Calculated properties

amorphous InGaZnO4, Ga atom (neighbours O at 1.83, 1.83, 1.87 and 1.88 Å; nearest metal Ga at 2.96 Å; 2.4 Å from the defect) at interstitial H (charge +1; as a hydroxyl; nearest metals Ga at 2.4 Å, Zn at 2.5 Å, Zn at 2.7 Å, Zn at 2.8 Å and Ga at 3.0 Å) by HSE06 on r2SCAN geometries (remark: such values missed their lab check; a learned potential made the glass) => NQCC C_Q for Ga-71 15.0 MHz, η (EFG) 0.64